Computed values

crystal  system  theory  remark  result
gas-phase protolysis InCp + HBr → InBr + CpH  -  CCSD(T)//ωB97X-D3(BJ)  -  enthalpy of reaction at 298 K -32.3 kJ mol⁻¹
the gas-phase oxidative addition CoH(PF3)3 + H2 → CoH3(PF3)3  -  PBE0-D3(BJ)//ωB97X-D3(BJ)  the same calculation in ωB97M-V missed its lab check on transition metals' reaction enthalpies  enthalpy of reaction at 298 K -78.9 kJ mol⁻¹
formation of CoH(CH3)(CO)3 from Co(CO)3 and CH4 by gas-phase oxidative addition  -  PBE0-D3(BJ)//ωB97X-D3(BJ)  the same calculation in ωB97M-V missed its lab check on transition metals' reaction enthalpies; a species has a lower, rearranged form  enthalpy of reaction at 298 K 81.2 kJ mol⁻¹
the gas-phase oxidative addition Ir(MeCp) + SiHCl3 → IrH(SiCl3)(MeCp)  -  PW6B95-D3(BJ)//ωB97X-D3(BJ)  the same calculation in ωB97M-V missed its lab check on transition metals' reaction enthalpies; strong spin-orbit coupling is left out; an atom bridges the metal and another atom in the product  enthalpy of reaction at 298 K -360.7 kJ mol⁻¹
BCl2NH2 + NH3 → BCl(NH2)2 + HCl (gas-phase protonolysis)  -  r2SCAN-D4//ωB97X-D3(BJ)  -  enthalpy of reaction at 298 K -13.4 kJ mol⁻¹
gas-phase abstraction Ni(tmeda)Cl2 + F → Ni(CH3N(CH3)CH2CHN(CH3)CH3)Cl2 + HF  tmeda: tetramethylethylenediamine  PW6B95-D3(BJ)//ωB97X-D3(BJ)  the same calculation in ωB97M-V missed its lab check on transition metals' reaction enthalpies; spin-contaminated  enthalpy of reaction at 298 K -209.3 kJ mol⁻¹
metathesis reaction BHBr2 + SiH4 → BH2Br + SiH3Br in the gas phase  -  PBE0-D3(BJ)//ωB97X-D3(BJ)  not checked against measurements  enthalpy of reaction at 298 K -4.5 kJ mol⁻¹
metathesis reaction BCl(CH2CH3)2 + Zn(C2H5)2 → B(CH2CH3)3 + Zn(C2H5)Cl in the gas phase  -  ωB97M-V//ωB97X-D3(BJ)  not checked against measurements  enthalpy of reaction at 298 K -73.7 kJ mol⁻¹; reaction Gibbs energy ΔrG at 100 °C and 1 bar -66.1 kJ mol⁻¹; reaction Gibbs energy ΔrG at 200 °C and 1 bar -64.2 kJ mol⁻¹; reaction Gibbs energy ΔrG at 300 °C and 1 bar -62.2 kJ mol⁻¹; reaction Gibbs energy ΔrG at 400 °C and 1 bar -60.2 kJ mol⁻¹
the gas-phase abstraction Nb(CH3)3Cl2 + H → Nb(CH2)(CH3)2Cl2 + H2  -  CCSD(T)//ωB97X-D3(BJ)  the same calculation in ωB97M-V missed its lab check on transition metals' reaction enthalpies; a species has a lower, rearranged form  enthalpy of reaction at 298 K -28.5 kJ mol⁻¹
metathesis reaction GaH(CH3)2 + BH3 → GaH2(CH3) + BH2CH3 in the gas phase  -  r2SCAN-D4//ωB97X-D3(BJ)  not checked against measurements  enthalpy of reaction at 298 K -26.4 kJ mol⁻¹
gas-phase protolysis RuCp2 + HBr → RuCpBr + CpH  -  PW6B95-D3(BJ)//ωB97X-D3(BJ)  the same calculation in ωB97M-V missed its lab check on transition metals' reaction enthalpies  enthalpy of reaction at 298 K 180.1 kJ mol⁻¹
formation of RhHCl3F from RhCl3 and HF by gas-phase oxidative addition  -  PW6B95-D3(BJ)//ωB97X-D3(BJ)  the same calculation in ωB97M-V missed its lab check on transition metals' reaction enthalpies; a ground state's spin is unsure; a species has a lower, rearranged form  enthalpy of reaction at 298 K 132.1 kJ mol⁻¹
homogeneous gas reaction SiH2I2 + F → SiHI2 + HF (abstraction by F)  -  PBE0-D3(BJ)//ωB97X-D3(BJ)  -  enthalpy of reaction at 298 K -204.6 kJ mol⁻¹
VOCl3 + SiHCl3 → VO(SiCl3)Cl2 + HCl (silylation, gas phase)  -  PBE0-D3(BJ)//ωB97X-D3(BJ)  not checked against measurements; a species has a lower, rearranged form  enthalpy of reaction at 298 K 100.8 kJ mol⁻¹
the gas-phase protolysis SiBrI3 + HI → SiI4 + HBr  -  PBE0-D3(BJ)//ωB97X-D3(BJ)  -  enthalpy of reaction at 298 K 6.1 kJ mol⁻¹
insertion reaction Pt(CH3)2(CO)2 + SiCl2 → Pt(SiCl2CH3)(CH3)(CO)2 in the gas phase  -  ωB97M-V//ωB97X-D3(BJ)  this method missed its lab check on transition metals' reaction enthalpies  enthalpy of reaction at 298 K -246.5 kJ mol⁻¹; reaction Gibbs energy ΔrG at 100 °C and 1 bar -180.0 kJ mol⁻¹; reaction Gibbs energy ΔrG at 200 °C and 1 bar -161.9 kJ mol⁻¹; reaction Gibbs energy ΔrG at 300 °C and 1 bar -144.0 kJ mol⁻¹; reaction Gibbs energy ΔrG at 400 °C and 1 bar -126.2 kJ mol⁻¹